DFT results

Task: estimate the DFT (PBEsol) result for trigonal PtInAl$_2$ (P$\bar{3}$m1, No. 164).
Answer: DOS within ~0.2 eV of E$_F$ 0.322 states/eV per atom and average band velocity magnitude at E$_F$ 9.236 10⁵ m/s

Task: estimate the DFT (PBEsol) result for hcp terbium.
Answer: DOS within ~0.2 eV of E$_F$ 6.474 states/eV per atom, spin polarisation near the Fermi level -74.83 % and highest spin moment of any atom 5.760 μB
Experimentally, it has an ordered moment of 9.5 μB (hcp, for Tb, neutron diffraction).